[GGA-PBEsol] a single Au adatom on monolayer MoSe2 (remark: the same calculation in r2SCAN+rVV10 missed its lab check on barriers; the search for paths was incomplete): hopping barrier along the easiest diffusion direction = 0.096 eV
[r2SCAN+rVV10] lone In adatom on pristine Ge(100) (asymmetric dimers, p(2×2) periodicity) (remark: this method missed its lab check on barriers; may depend on the cell and k-mesh): hopping barrier along the easiest diffusion direction = 0.191 eV, adatom migration barrier for hopping in the second most favourable direction = 0.241 eV
[r2SCAN+rVV10 in VASP] single aluminum adatom on aluminum (111) with manganese on a quarter of the top-layer lattice sites (remark: not checked against measurements; the adatom is metastable, as it's lower once it enters or rearranges the surface; the adatom is partly embedded, or the surface buckles under it; the added element's arrangement is assumed): hopping barrier along the easiest diffusion direction = 2.648 eV
[GGA-PBEsol] Mo adatom on pseudomorphic 2 ML Ag/Pt(111) (remark: not checked against measurements; the added element's arrangement is assumed): hopping barrier along the easiest diffusion direction = 0.021 eV
[RPBE] one Bi adatom on a θ-TaN(0001) slab whose next N layer is wholly NH (remark: the same calculation in r2SCAN+rVV10 missed its lab check on barriers; it may desorb before it hops; it has partly or wholly broken a bond of the surface; an idealized termination): hopping barrier along the easiest diffusion direction = 1.197 eV
[r2SCAN+rVV10] individual manganese atom adsorbed on the (0001) surface of ruthenium under an equibiaxial compressive strain of 1.5% (remark: not checked against measurements): hopping barrier along the easiest diffusion direction = 0.134 eV
[rev-vdW-DF2] a single Pb adatom on monolayer 1T-HfS2 (remark: the same calculation in r2SCAN+rVV10 missed its lab check on barriers): hopping barrier along the easiest diffusion direction = 0.355 eV
[HSE06//r2SCAN+rVV10] isolated Cr atom on 2×1-reconstructed Si(100) with each dimer atom capped by one Cl (remark: the same calculation in r2SCAN+rVV10 missed its lab check on barriers; the adatom is metastable, as it's lower once it enters or rearranges the surface; may depend on the cell and k-mesh): hopping barrier along the easiest diffusion direction = 0.246 eV
[GGA-PBEsol] a single Mn adatom on Cu(110) under 1.5% of biaxial compression (remark: not checked against measurements): hopping barrier along the easiest diffusion direction = 0.175 eV, adatom migration barrier for hopping in the second most favourable direction = 1.206 eV, E_a (exchange mechanism, adatom with surface atom) = 0.208 eV
[r2SCAN+rVV10] a single Pt adatom on Ti(0001) under 3% of biaxial compression (remark: not checked against measurements; probably depends on the cell's size; the clean slab's structure differs between functionals): hopping barrier along the easiest diffusion direction = 0.229 eV
[r2SCAN+rVV10] single Mn adatom on monolayer h-BN under 1.5% of biaxial tension (remark: this method missed its lab check on barriers; a barrier under about 0.01 eV isn't resolved; the search for paths was incomplete; a saddle lies slightly off the traced path): hopping barrier along the easiest diffusion direction = 0.001 eV
[HSE06//r2SCAN+rVV10] H adatom on bare InAs(110) (remark: the same calculation in r2SCAN+rVV10 missed its lab check on barriers): hopping barrier along the easiest diffusion direction = 0.974 eV
[RPBE] Si_1 on Ir(110) (remark: the same calculation in r2SCAN+rVV10 missed its lab check on barriers): hopping barrier along the easiest diffusion direction = 0.285 eV, adatom migration barrier for hopping in the second most favourable direction = 0.979 eV, E_a (exchange mechanism, adatom with surface atom) = 0.922 eV
[r2SCAN+rVV10] single Ge atom adsorbed on monolayer 1T-ZrS2 (remark: this method missed its lab check on barriers; may depend on the cell and k-mesh): hopping barrier along the easiest diffusion direction = 0.534 eV
[GGA-PBEsol] Au monomer on V(110) (remark: the same calculation in r2SCAN+rVV10 missed its lab check on barriers): hopping barrier along the easiest diffusion direction = 0.299 eV
[r2SCAN+rVV10] Hf_1 on Rh(100) (remark: this method missed its lab check on barriers; the program warned about an electronic state): hopping barrier along the easiest diffusion direction = 1.006 eV, E_a (exchange mechanism, adatom with surface atom) = 1.440 eV
[rev-vdW-DF2] a single Re adatom on bare GaN(10-10) (remark: the same calculation in r2SCAN+rVV10 missed its lab check on barriers; the adatom is metastable, as it's lower once it enters or rearranges the surface; assumes that the spin changes freely along the path): hopping barrier along the easiest diffusion direction = 1.112 eV, adatom migration barrier for hopping in the second most favourable direction = 2.639 eV
[r2SCAN+rVV10] a single Au adatom on bare RuO2(110) (remark: this method missed its lab check on barriers; the slab's magnetism may be an artefact): hopping barrier along the easiest diffusion direction = 0.325 eV
[r2SCAN+rVV10] lone W adatom on the Ru-alloyed Ta(110) surface, with Ru in 25% of top-layer sites (remark: not checked against measurements; the added element's arrangement is assumed): hopping barrier along the easiest diffusion direction = 1.696 eV, E_a (exchange mechanism, adatom with surface atom) = 1.124 eV
[r2SCAN+rVV10] H adatom on bare ZrN(100) (remark: this method missed its lab check on barriers; the program warned about an electronic state): hopping barrier along the easiest diffusion direction = 0.303 eV
[r2SCAN+rVV10] Cu_1 on Os(0001) (remark: this method missed its lab check on barriers): hopping barrier along the easiest diffusion direction = 0.166 eV
[GGA-PBEsol] a single Ni adatom on Au(111) under 3% of biaxial tension (remark: not checked against measurements; functionals disagree on its spin): hopping barrier along the easiest diffusion direction = 0.171 eV, E_a (exchange mechanism, adatom with surface atom) = 0.263 eV
[r2SCAN+rVV10] a single Cl adatom on bare wurtzite ZnO(10-10) (remark: this method missed its lab check on barriers; may depend on the cell and k-mesh): hopping barrier along the easiest diffusion direction = 0.314 eV, adatom migration barrier for hopping in the second most favourable direction = 1.115 eV
[rev-vdW-DF2] single Bi adatom on a WS2 monolayer (remark: the same calculation in r2SCAN+rVV10 missed its lab check on barriers; a closer site of lower spin may have been missed): hopping barrier along the easiest diffusion direction = 0.025 eV